Simulation summary

r²SCAN gives an O vacancy plus added NH near the interface between amorphous Al₂O₃ and the amorphous In₃GaZn₂O₈ beneath it (d_int = 0.4 Å (in a-In₃GaZn₂O₈, from interface #1)) (remark: one site in one model; one charge is only metastable; the glass itself may hold the carrier; the passivant doesn't stay bonded at the defect; includes a wider rearrangement of the stack; an unsure charge correction; its depth differs with its charge; the same calculation in HSE06 missed its lab check) a transition level above valence band of amorphous In3GaZn2O8 (+6/+5) of 1.27 eV and a transition level above valence band of amorphous In3GaZn2O8 (+5/+4) of -0.10 eV.